Calculated properties

## amorphous oxide of In and Ga in the atomic ratio 1:5, Ga atom (bonded to 5 O; 3.82 Å from the defect) at an O vacancy holding one H (charge +1; as H on metal; the missing O was bonded to 3 Ga; nearest metals Ga at 1.7 Å, Ga at 2.1 Å, Ga at 2.2 Å, Ga at 3.4 Å and Ga at 3.6 Å)
r2SCAN results
remark: not checked against measurements; a learned potential made the glass; the structure isn't a minimum in HSE06; without the cell's charged background, about 0.2 eV higher per unit of positive charge; with the core hole its sign may differ
initial-state Ga 1s binding-energy shift (relative to its element's mean in the defect-free film): -0.21 eV
initial-state Ga 1s binding-energy shift (relative to the same atom without the defect): 0.00 eV

## amorphous oxide of Ga and Zn in the atomic ratio 2:1, Ga atom (with a share of the trapped electrons; neighbours O at 1.89, 1.94 and 1.99 Å; nearest metal Ga at 2.44 Å; 3.18 Å from the defect) at interstitial H (charge -1; as a hydroxyl; nearest metals Ga at 2.4 Å, Zn at 2.5 Å, Zn at 2.7 Å, Ga at 3.2 Å and Ga at 3.2 Å)
r2SCAN results
remark: not checked against measurements; a learned potential made the glass; metals trap two of the electrons; without the cell's charged background, about 0.2 eV higher per unit of positive charge; with the core hole its sign may differ
initial-state Ga 1s binding-energy shift (relative to its element's mean in the defect-free film): 0.12 eV
initial-state Ga 1s binding-energy shift (relative to the same atom without the defect): -0.46 eV